DFT results

At the LAK on r2SCAN geometries level, an O atom (neighbours Ga at 1.88 Å (which has 4 O), Ga at 1.89 Å (4 O), Ga at 2.01 Å (4 O); 2.16 Å from the defect) at an O vacancy holding one H (charge +1; as H on metal; the missing O was bonded to 2 In and 2 Ga; nearest metals Ga at 1.8 Å, In at 2.1 Å, Ga at 2.3 Å, In at 2.5 Å and In at 3.6 Å) in a-InGaZnO4 obtained at a quenching rate of 270 K ps⁻¹ (remark: such values missed their lab check; a learned potential made the glass) shows a ¹⁷O C_Q of 5.40 MHz and an asymmetry parameter η of the electric field gradient tensor of 0.41. According to r2SCAN+rVV10, HfCp(NMe2)3 adsorbed on bare TiN(100) (molecular adsorption, coverage 0.86 nm⁻²) (remark: this method missed its lab check) has an adsorption energy, defined as E(adsorbate/surface) − E(surface) − E(free adsorbate) of -2.12 eV. At the r2SCAN level, Al-site Ni at the (111) superlattice intrinsic stacking fault in scandium trialuminide (space group Pm-3m, No. 221) (displacement vector 1/3[-1-12]) (remark: not checked against measurements; the reference site may not be converged) shows an E_seg at the site nearest the fault plane, negative for binding of -0.254 eV and a change in fault energy per 1% of sites, estimated for a dilute random solid solution of -8.0 mJ/m². According to rev-vdW-DF2//r2SCAN+rVV10, the reaction Hf(NMe2)4 → Hf(NMe2)3* + NMe2* (Hf(NMe2)4 = tetrakis(dimethylamido)hafnium) at a full inhibitor layer of bis(dimethylamino)dimethylsilane (bound by SiMe2(NMe2)2 → SiC4H12N* + C2H6N*; 1.3 per nm²) on bare C54-TiSi2(001) (1.57 nm² cell) (remark: not checked against measurements; a product has no bond to the surface, and might desorb; the inhibitors move aside, over an unknown barrier; the slab has a lower form) has an energy change of reaction from isolated reactants to adsorbed products of 1.90 eV. At the r2SCAN ΔSCF on HSE06 geometries level, an O atom (bonded to 1 H at 0.96 Å and 1 Si at 1.61 Å with an angle of 121°; 5.3 Å into the amorphous SiO2 from the interface) in a stack of SiO2 on Si(001) under 1.5% biaxial tension (remark: atoms' shifts narrowly missed their lab check; one small model of the interface) shows an oxygen 1s binding energy minus its average over the interior of the amorphous SiO2 layer of -0.28 eV. According to RPBE//r2SCAN+rVV10, the etch step (*Si)GeBr3 + H(g) → *Si• + GeHBr3(g) (H• breaking the last Ge-Si back bond, from the Ge side) on H-terminated Si(111) with one H per top-layer Si atom (1.15 nm² surface cell) (remark: r2SCAN+rVV10 missed its lab check on barriers; its electronic state is in doubt; semilocal DFT tends to lower or remove radicals' barriers; the saddle covers only a later part of the step) has an energy barrier from the start of the reaction path of 0.13 eV and an overall energy barrier, desorption included (largest energy rise from any state to any later state) of 0.13 eV. At the a collision-limit estimate on ωB97M-V//PBE0-D3(BJ) level, the gas-phase reaction TeCl(NH2) → TeCl + NH2 (remark: not checked against measurements; spin-orbit coupling is treated only roughly) shows a log10 of an upper bound on the high-pressure rate constant in s⁻¹ at 200 °C of -8.2, a log10 of an upper bound on the high-pressure rate constant in s⁻¹ at 300 °C of -3.8 and a log10 of an upper bound on the high-pressure rate constant in s⁻¹ at 400 °C of -0.7. According to scalar-relativistic r2SCAN, a free pair of neutral helium and yttrium atoms (lowest-energy electronic solution found) has an energy gap between the two lowest electronic configurations found at 0.07 Å of 0.64 eV, an energy gap between the two lowest electronic configurations found at 0.1 Å of 0.62 eV, an energy gap between the two lowest electronic configurations found at 0.125 Å of 0.06 eV, an energy gap between the two lowest electronic configurations found at 0.15 Å of 0.11 eV, an energy gap between the two lowest electronic configurations found at 0.2 Å of 0.10 eV and an energy gap between the two lowest electronic configurations found at 0.25 Å of 0.25 eV. According to PBEsol ΔSCF on HSE06 geometries, an Al atom (bonded to 3 O at 1.81 to 1.86 Å and 1 Hf at 2.99 Å; 1.6 Å from the defect's centre; 0.2 Å into the amorphous HfO2 from the interface) at an O vacancy (charge -1; spin moment 1 μB; 1.7 Å into the amorphous HfO2 from the interface) in a stack of amorphous HfO2 on amorphous Al2O3 (remark: atoms' shifts narrowly missed their lab check; one small model of the interface; the mean of any spin-split line; includes a wider rearrangement of the stack; the frozen core made Al's shifts 12% off in test molecules) has an EB(Al 2p, with defect) − EB(Al 2p, same atom without defect) of -1.66 eV. At the harmonic transition-state theory on RPBE//rev-vdW-DF2 level, Mo(NH2)(OH)* → Mo(NH)(OH)* + H* on the Mo/N-terminated β-Mo2N(001) surface (remark: the program warned about an electronic state) shows a base-10 logarithm of the forward reaction rate constant in s⁻¹ at 200 °C of 2.2, a base-10 logarithm of the forward reaction rate constant in s⁻¹ at 300 °C of 4.2, a base-10 logarithm of the forward reaction rate constant in s⁻¹ at 400 °C of 5.6 and a log10 kb (s⁻¹ per site, unit coverages) at 300 °C of 1.4. According to r2SCAN+rVV10 with HSE06 band edges, O on Se's site in As2Se3 (space group C2/m) (on the 4i site with 3 As neighbours at a mean 2.64 Å, with the pure elements as reservoirs) (remark: a lower state may be missing; not checked against measurements) has a defect formation energy at mid-gap of -1.09 eV and a favored charge state for the Fermi level at the gap center of 0.00 e. According to rev-vdW-DF2, AlF3 on the (110) surface of tungsten (remark: this method missed its lab check on binding energies) has a ΔG_ads (harmonic approximation, 200 °C, 10 Pa) of -0.72 eV, a ΔG_ads (harmonic approximation, 300 °C, 10 Pa) of -0.47 eV and a ΔG_ads (harmonic approximation, 400 °C, 10 Pa) of -0.23 eV. According to rev-vdW-DF2, HMe-amd adsorbed on Al/Co-terminated CoAl(110) (HMe-amd: N,N'-dimethylacetamidine) (remark: this method missed its lab check) has an energy of adsorption (negative = exothermic) of -1.85 eV and a formation energy relative to CH4(g), NH3(g) and H2(g) of 2.69 eV. At the r2SCAN-D4//ωB97X-D3(BJ) level, the electron-induced dipolar dissociation of gaseous SnF(OH)2 into F⁻ and Sn(OH)2⁺ (remark: not checked against measurements) shows a thermochemical reaction threshold ΔE(0 K) of 9.06 eV. At the r2SCAN on r2SCAN+rVV10 geometries level, one CO2 molecule in amorphous SiOCN with 11 at.% H (Si40O40N18C10H14 model) (lowest-energy solute site in one amorphous cell, centred 2.93 Å from the nearest atom of the solute-free host, minimum solute–host separation r(O–H) = 2.40 Å) (remark: not checked against measurements; the glass is a bond-switching model; for the intact gas, which may also react with the glass) shows a gas insertion energy E_ins (w.r.t. the free gas, negative for binding) of -0.24 eV. At the r2SCAN level, a Ga atom (bonded to 4 O; 3.08 Å from the defect) at interstitial H (charge -1; as a hydroxyl; nearest metals Zn at 2.3 Å, Ga at 2.4 Å, Zn at 2.9 Å, In at 2.9 Å and Ga at 3.0 Å) in a-InGaZnO (In:Ga:Zn = 1:2:1) (remark: such values missed their lab check; a learned potential made the glass; metals trap two of the electrons, and in HSE06 such forms are almost never as stable as charge +1; includes a lasting rearrangement of the glass) shows a NQCC C_Q for Ga-71 of -17.6 MHz and an asymmetry parameter η of the electric field gradient tensor of 0.43. According to r2SCAN+rVV10//rev-vdW-DF2, the cobalt monosilicide(100) surface (space group P213, No. 198) (outer planes as cut: Si/Co/Co/Si at depths of 0.0/0.1/1.3/1.4 Å) (remark: not checked against measurements) has a surface energy σ of 2.86 J/m2. At the r2SCAN + transition-state theory with a kT/h prefactor level, a regular Al-O bond near the interface of amorphous Al2O3 on amorphous InGaZn4O7 (0.9 Å into the amorphous Al2O3 from interface 1, total charge 0, reaction: Al-O + H2 → Al-H + H-O) (remark: one path at one site in one model; not checked against measurements) shows a log10(k_rev/s⁻¹) with zero-point energy correction at 125 °C of 9.0 and a log10(k_rev/s⁻¹) with zero-point energy correction at 400 °C of 10.8. According to PBEsol, Sr-doped wurtzite ZnO with Sr on 16.7% of cation sites (σ = 0, single SQS configuration, Zn40Sr8O48) (remark: not checked against measurements) has an a-axis lattice constant of 3.346 Å and a c-axis lattice parameter of 5.307 Å. According to CCSD(T) with measured sublimation enthalpies and rev-vdW-DF2's formation energy of the solid, the reaction Ru(EtCp)2(g) + [Al(CH3)2Cl]2(g) → RuAl(s) + Al(CH3)Cl2(g) + 2.12 cyclo[C(CHCH3)CHCHCHCH](g) + 7/10 H2(g) + 2.16 CH4(g) has a heat of reaction at 298 K (ΔH) of 2.15 eV. According to r2SCAN+rVV10, interstitial C at the coincidence interface of NiAl(110) with two sheets of graphene (one solute atom per 1.04 nm², matched at 9:20 surface cells, rotated by 30°, graphene strained by 0.8% and -1.2%) (remark: not checked against measurements; an idealized interface, with no sites tried inside the graphene) has a segregation energy for the energetically preferred site, interstitial solute in bulk NiAl as reference (negative = stable segregation) of -2.17 eV. According to rev-vdW-DF2, a single Al adatom on bare NiSi(010), in the setting Pnma, whose b is the shortest axis (remark: the same calculation in r2SCAN+rVV10 missed its lab check on barriers; probably depends on the cell's size; the thin slab distorts; the surface is metastable, as it has a lower form) has a hopping diffusion barrier along the second easiest direction of 1.135 eV. At the transition-state theory on optB88-vdW//r2SCAN+rVV10 level, the reaction Hf(NEtMe)4 → C12H31HfN4* + H* (by C-H scission; Hf(NEtMe)4 = tetrakis(ethylmethylamido)hafnium) at a full inhibitor layer of trimethoxy(propyl)silane (bound by Si(nPr)(OMe)3 → SiC6H15O3* + ½ H2; 1.9 per nm²) on pristine Ru(0001) (cell footprint 1.57 nm², gas pressure set to 10 Pa) (remark: not checked against measurements; an unconfirmed saddle; the inhibitors move aside, over an unknown barrier; with estimated vibrations) shows an Arrhenius activation energy for reaction from the adsorbed state (250 °C) of 1.15 eV, a log10 of the rate constant from the adsorbed state in s⁻¹ at 250 °C of -1.3, a common logarithm of the rate coefficient for the reverse process (per second) at 250 °C of 6.6 and a log10 of the reactive sticking probability at 250 °C of -11.8. According to RPBE//r2SCAN+rVV10, the reaction Zr(acac)2* + 2 F* → ZrF2(acac)2(g) at the added Zr atom (originally bonded to 6 F) on β-ZrF4(100) with one added ZrF4 unit (1.54 nm² surface cell) (remark: not checked against measurements) has an energy cost of releasing the etch product from the surface into the gas phase of 0.11 eV.